Calculated properties

RPBE//rev-vdW-DF2 predicts that MoCp2Cl2 adsorbed on Mo(110) precovered with 11.4 Si per nm² (1.75 nm² cell) (remark: the same calculation in rev-vdW-DF2 missed its lab check on clean surfaces; the surface itself rearranges; an adsorbed state may be short-lived; it may split as it lands; the clean surface was searched harder than the layer; it binds differently on the clean surface) has a shift in adsorption energy vs. the clean surface (positive if weaker) of 1.07 eV.

r2SCAN+rVV10//rev-vdW-DF2 gives BH3 adsorbate on Rh(111) predosed with 1.3 hfac per square nanometre (1.57 nm² cell, hfac: hexafluoroacetylacetonate) (remark: the same calculation in rev-vdW-DF2 missed its lab check on clean surfaces; the slab's lower magnetic state isn't used; the clean surface's cell may differ in width) a shift in adsorption energy vs. the clean surface (positive if weaker) of -0.01 eV.

RPBE//rev-vdW-DF2 gives atomic H adsorbed on Ru(10-15) precovered with 11.8 H per nm² (1.69 nm² cell) (remark: the same calculation in rev-vdW-DF2 missed its lab check on clean surfaces; the clean surface's cell may differ in width) a shift in adsorption energy vs. the clean surface (positive if weaker) of 0.38 eV.

r2SCAN+rVV10//rev-vdW-DF2 gives MoF6 on Si-terminated tetragonal MoSi2(112) with 7.3 preadsorbed F atoms per nm² (1.24 nm² cell) (remark: the same calculation in rev-vdW-DF2 missed its lab check on clean surfaces; the surface itself rearranges; the layer rearranges into a higher form than its reference, and a lower one may exist; a ligand has nearly left the adsorbed molecule; may include a further rebuilding of the surface) a shift in adsorption energy vs. the clean surface (positive if weaker) of 1.78 eV.

rev-vdW-DF2 gives SiH3SiH2 adsorbed on Si-terminated NbSi2(10-12) precovered with 9.1 Cl per nm² (1.53 nm² cell) (remark: this method missed its lab check on clean surfaces; the surface itself rearranges; the layer rearranges into a higher form than its reference, and a lower one may exist; an adsorbed state may be short-lived; the layer has a lower arrangement that the search missed; the search may have missed a lower arrangement of the layer; may include a further rebuilding of the surface; the clean surface was searched harder than the layer) a shift in adsorption energy vs. the clean surface (positive if weaker) of 1.43 eV.

optB88-vdW//rev-vdW-DF2 predicts that Si2Cl6 adsorbed on Ni/Si-terminated NiSi(111) precovered with 1.9 (EtCp) per nm² (1.54 nm² cell) (remark: the same calculation in rev-vdW-DF2 missed its lab check on clean surfaces; the clean surface's cell may differ in width) has a shift in adsorption energy vs. the clean surface (positive if weaker) of -0.14 eV.

rev-vdW-DF2 predicts that Si3H8* on Si-terminated IrSi(011) (b < a < c) at a preadsorbed Cl coverage of 7.6 nm⁻² (1.57 nm² cell) (remark: this method missed its lab check on clean surfaces; an adsorbed state may be short-lived; it may split as it lands; it binds differently on the clean surface) has a shift in adsorption energy vs. the clean surface (positive if weaker) of 0.22 eV.

optB88-vdW//rev-vdW-DF2 gives the C2H5 adsorbate on Ir(111) with an existing adlayer of 1.9 C5H4Me per nm² (1.61 nm² cell) (remark: the same calculation in rev-vdW-DF2 missed its lab check on clean surfaces; the clean surface's cell may differ in width) a shift in adsorption energy vs. the clean surface (positive if weaker) of 0.01 eV.

RPBE//rev-vdW-DF2 gives AlH(CH3)2 adsorbed on Al-terminated θ-CuAl2(001) precovered with 2.2 dmap per nm² (1.83 nm² cell, dmap: 1-dimethylamino-2-propoxide) (remark: the same calculation in rev-vdW-DF2 missed its lab check on clean surfaces; the layer rearranges into a higher form than its reference, and a lower one may exist; the clean surface's cell may differ in width; it binds differently on the clean surface) a shift in adsorption energy vs. the clean surface (positive if weaker) of 0.48 eV.

optB88-vdW//rev-vdW-DF2 gives AlH3(N(CH3)3) adsorbed on Al/Ir-terminated IrAl(110) precovered with 3.9 Al per nm² (1.02 nm² cell) (remark: the same calculation in rev-vdW-DF2 missed its lab check on clean surfaces; the surface itself rearranges; it may split as it lands) a shift in adsorption energy vs. the clean surface (positive if weaker) of 1.53 eV.

rev-vdW-DF2 gives SiH2I on Si-terminated tetragonal WSi2(112) with 6.4 preadsorbed Br atoms per nm² (1.24 nm² cell) (remark: this method missed its lab check on clean surfaces; the surface itself rearranges; the layer rearranges into a higher form than its reference, and a lower one may exist; an adsorbed state may be short-lived; the layer has a lower arrangement that the search missed) a shift in adsorption energy vs. the clean surface (positive if weaker) of 1.24 eV.

optB88-vdW//rev-vdW-DF2 predicts that Al(N(CH3)2)3 adsorbed on Al-terminated RuAl(100) precovered with 11.2 F per nm² (1.61 nm² cell) (remark: the same calculation in rev-vdW-DF2 missed its lab check on clean surfaces; the layer rearranges into a higher form than its reference, and a lower one may exist; the search may have missed a lower arrangement of the layer; it binds differently on the clean surface) has a shift in adsorption energy vs. the clean surface (positive if weaker) of -0.40 eV.